Calculated properties

| crystal | symmetry | system | theory | remark | formation energy [eV] |
|---|---|---|---|---|---|
| Al4Sb3P | P-43m | neutral aluminum self-interstitial (Al_i), 32-atom host supercell, chemical potentials taken from the elemental phases | DFT (PBE) | doubtful: it includes the strain energy of another functional's geometry | 1.85 |
| MgPbO2 | P4mm | neutral Mg vacancy (site 3 of 3), 24-atom cell, from the pure elements | rev-vdW-DF2 | - | 7.12 |
| CaMg3H8 | Immm | neutral Mg vacancy (site 2 of 2), 24-atom cell, from the pure elements | optB86b-vdW | doubtful: it includes the strain energy of another functional's geometry | 3.32 |
| Cr2MoSi6 | C222 | neutral silicon vacancy (V_Si) (next to 2 Cr, 3 Mo and 5 Si), 36-atom host supercell, chemical potentials taken from the elemental phases | PET-OMat-S (machine-learned potential) | - | 0.83 |
| V3NbO8 | Cmmm | neutral oxygen vacancy (Vac_O) (site 3 of 3), 24-atom host supercell, chemical potentials taken from the elemental phases | DFT (PBEsol) | - | 4.44 |
| Na2CuF4 | P21/c | neutral O interstitial, 28-atom cell, from the pure elements | DFT (PBEsol) | - | 1.75 |
| Al4GaInN6 | Cm | neutral hydrogen in an interstitial position (H_i), 36-atom host supercell, chemical potentials taken from the elemental phases | MACE-MPA-0 (machine-learned potential) | - | 0.88 |
| Ta2HfC3 | I4/mmm | neutral antisite hafnium on the tantalum sublattice (Hf_Ta), 30-atom host supercell, chemical potentials taken from the elemental phases | PET-OMAD-S (machine-learned potential) | - | -0.87 |
| Ge3Si5 | P3m1 | neutral germanium self-interstitial (Ge_i), Ge-rich limit, 32-atom supercell | revTPSS | doubtful: it includes the strain energy of another functional's geometry | 2.59 |
| AlGa3As4 | Amm2 | neutral antisite arsenic on the gallium sublattice (As_Ga) (site 1 of 2), 32-atom host supercell, chemical potentials taken from the elemental phases | PBE+D3(BJ) | doubtful: it includes the strain energy of another functional's geometry | 1.87 |
| Al5Zn2 | C2/m | neutral antisite zinc on the aluminum sublattice (Zn_Al) (next to 10 Al and 2 Zn), Zn-rich limit, 35-atom supercell | DFT-LDA | doubtful: it includes the strain energy of another functional's geometry | 0.19 |
| triiron phosphide | I-4 | neutral iron vacancy (V_Fe) (next to 10 Fe and 4 P), Fe-rich limit, 32-atom supercell | DFT (PBEsol) | - | 1.20 |